DFT results

Calculations on an O atom (of a hydroxyl; neighbours Zn at 1.93 Å (which has 4 O), In at 2.25 Å (5 O), In at 2.33 Å (4 O); H at 0.973 Å; 0.97 Å from the defect) at interstitial H (charge -1; as a hydroxyl; nearest metals Zn at 2.4 Å, Ga at 2.6 Å, In at 2.6 Å, In at 2.9 Å and Zn at 3.2 Å) in amorphous form of InGaZnO<sub>4</sub> with HSE06 ΔSCF on r2SCAN geometries (remark: a learned potential made the glass; it may ionize in a larger cell; metals trap two of the electrons, and in HSE06 such forms are almost never as stable as charge +1; includes a lasting rearrangement of the glass; without the cell's charged background, about 0.2 eV higher per unit of positive charge) yield a core-level O 1s binding-energy shift (relative to its element's mean in the defect-free film) of 1.16 eV.

Calculations on the band of the bend of OH bonded to two Hf (the highest in wavenumber of 3 such; 3 modes per cell) at the reacting site before the step O-H* + HfCl4 → O-HfCl3* + HCl on hydroxylated (001) surface of monoclinic HfO<sub>2</sub> with 7.6 bridging OH groups per nm² (cell covering 1.1 square nanometres) with r2SCAN+rVV10 (remark: such values missed their lab check in r2SCAN+rVV10) yield a harmonic wavenumber (intensity-weighted mean) of 1107 cm-1 and a harmonic wavenumber with D in place of H of 802 cm-1.

Calculations on an In atom (bonded to 6 O at 2.12 to 2.41 Å; 6.0 Å into the amorphous InGaZn4O7 from the interface) in a stack of amorphous HfO2 on amorphous InGaZn4O7 with DFT-HSE06 (remark: one small model of the interface) yield an intrinsic-atomic-orbital (IAO) charge of In (ground state) of 1.08 e.

With DFT (LDA), we obtain for Hf-doped SrTiO<sub>3</sub> perovskite (1 Hf replacing Ti per 4 f.u.) ((001) layer biaxially strained by +2%, P1 space group, pseudocubic a axis no longer than b) (remark: the same calculation in r2SCAN+rVV10 missed its lab check; for one orientation of the dopants; the cell is polar, so this may be a frozen ferroelectric's response; r2SCAN+rVV10 missed a lab check of how strain shifts anatase's soft mode; omits the quantum motion that keeps real SrTiO3 non-polar) a soft-mode frequency along a of 137 cm-1, a soft-mode frequency along b of 54 cm-1, a soft-mode frequency along c of 104 cm-1, a soft-mode share of the ionic permittivity along a of 0.17, a soft-mode share of the ionic permittivity along b of 0.23 and a soft-mode share of the ionic permittivity along c of 0.56.

With PBE0-D3(BJ), we obtain for gaseous MgCp(hmds) (hmds: bis(trimethylsilyl)amido) a shortest Mg-C distance (centre to ligand) of 2.306 Å, a longest Mg-C distance (centre to ligand) of 2.310 Å, a Mg-N distance (centre to ligand) of 1.924 Å, an intrinsic atomic orbital charge on the central Mg of 1.70 e and a Bader charge on the central Mg of 1.70 e.

Calculations on imidazole adsorbed on a-Si<sub>3</sub>N<sub>4</sub> with an areal density of 4.3 per nm² for NH<sub>2</sub> and 4.3 per nm² for NH (cell footprint 1.16 nm²) with transition-state theory on optB88-vdW//r2SCAN+rVV10 (remark: not checked against measurements; one patch of a glass that a learned potential made; the slab has a lower form) yield a Arrhenius activation energy of molecular desorption (250 °C) of 0.88 eV, a log10 of the rate constant of molecular desorption in s⁻¹ (150 °C) of 6.6, a log10 of the rate constant of molecular desorption in s⁻¹ (250 °C) of 8.7, a log10 of the rate constant of molecular desorption in s⁻¹ (350 °C) of 10.0 and a log10 of the rate constant of molecular desorption in s⁻¹ (450 °C) of 11.0.

Calculations on the reaction Al(CH3)2Cl* → Al(CH3)2* + Cl* on Al-terminated θ-CuAl2(001) precovered with 21.9 Cu per nm² (1.46 nm² cell) with optB88-vdW//rev-vdW-DF2 (remark: the same calculation in rev-vdW-DF2 missed its lab check on clean surfaces' barriers; the surface itself rearranges; the layer rearranges into a lower form than its reference; an adsorbed state may be short-lived; it may split as it lands; the layer has a lower arrangement that the search missed; the barrier may be too high, as the path starts above the reactants' lowest state; counts from the reactant's rearranged layer; the top may be too high, as its layer is in a higher form than the reactant's; the layer is metastable) yield an activation barrier from the adsorbed reactant of 0.98 eV.

With B2GP-PLYP-D3(BJ)//ωB97X-D3(BJ), we obtain for dissociative electron ionisation of an isolated TiF<sub>3</sub> molecule into TiF<sub>2</sub>⁺, atomic fluorine and 2 outgoing electrons (remark: not checked against measurements) a thermochemical threshold energy at 0 K of 14.20 eV.

With rev-vdW-DF2, we obtain for adsorbed MoF<sub>6</sub> on Mo(110) with preadsorbed Zn at 14.3 atoms/nm² (1.12 nm² of surface per periodic cell) a net Bader charge on the adsorbate of -1.17 e, a work function change on adsorption of 1.16 eV and a highest harmonic wavenumber of the adsorbate of 666 cm-1.

With DFT-HSE06, we obtain for Pb on Si's site in alpha-quartz SiO2 in P3221 (charge +1, spin 1/2, about C1 symmetry, nucleus: Si with 4 O at 1.60 to 1.64 Å, 3.35 Å from the atom with the most spin) (remark: HSE06, which gave the structure, may spread the hole too far; the isotropic part lacks core polarization) an isotropic ²⁹Si hyperfine coupling a of 2.52 MHz and an axial ²⁹Si hyperfine coupling b (A∥ = a + 2b) of -0.44 MHz.

Calculations on an O atom (bonded to 1 In and 2 Zn; 3.01 Å from the defect) at an O vacancy holding one H (charge +1; as H on metal; the missing O was bonded to 2 In and 2 Zn; nearest metals In at 2.1 Å, In at 2.3 Å, Zn at 2.5 Å, Zn at 3.1 Å and In at 3.7 Å) in a-In–Ga–Zn–O with cation ratio In:Ga:Zn = 2:1:2 with LAK on r2SCAN geometries (remark: such values missed their lab check; a learned potential made the glass) yield a quadrupole coupling C_Q of ¹⁷O of 4.36 MHz.

With PBEsol ΔSCF on r2SCAN+rVV10 geometries, we obtain for a Hf atom (in Cl3Hf; bonded to 3 Cl, and to 3 O of the surface) of the adsorbed product of the step O-H* + HfCl4 → O-HfCl3* + HCl on GaN(0001) with three OH and one H<sub>2</sub>O per four outermost Ga atoms, one on each (coverage 0.95 × 10¹⁴ cm⁻²) (remark: not checked against measurements; the slab has an unscreened polarization field; the surface is metastable, as it has a lower form; the product may have lower forms; less sure for a transition metal in a compound) a core-level Hf 4f7/2 binding-energy shift (relative to Hf bonded to 4 Cl in gaseous HfCl4) of -2.30 eV.

Calculations on an N atom (bonded to 1 H at 1.03 Å and 3 Si at 1.80 to 1.83 Å; bonded to the added H; 1.9 Å into the amorphous Si4O5N2 from the interface) at interstitial H (charge +1; 1.7 Å into the amorphous Si4O5N2 from the interface) in a stack of Si4O5N2 on Si(001) with r2SCAN ΔSCF on HSE06 geometries (remark: atoms' shifts narrowly missed their lab check; one small model of the interface) yield a core-level N 1s binding-energy shift (relative to the mean line inside the amorphous Si4O5N2 without the defect) of 2.07 eV.

With ωB97M-V//ωB97X-D3(BJ), we obtain for gaseous RhCp(N2)⁺ (cation of: (cyclopentadienyl)(dinitrogen)rhodium) a ground-state spin multiplicity of 2.

With r2SCAN+rVV10, we obtain for the etch step (*Ge)SiI3 + I2(g) → *GeI + SiI4(g) (I2 breaking the last Si-Ge back bond) on Ge(111):H (1 H per top Ge) (computational cell spanning 1.25 nm² in the surface plane) a length of the new Ge-I bond in the product of 2.57 Å.

With DFT-HSE06, we obtain for the Ti<sub>Ga</sub> defect in zinc-blende GaAs (M<sub>tot</sub> = 1 μ_B at q = 0, M<sub>tot</sub> = 2 μ_B at q = -1) a transition level above valence band (0/-1) of 1.16 eV and a transition level below conduction band (0/-1) of 0.19 eV. When GaAs (F-43m) is measured, the defect level above the valence band is 1.29 eV (for Ti, acceptor (-/0), substitutional on cation site).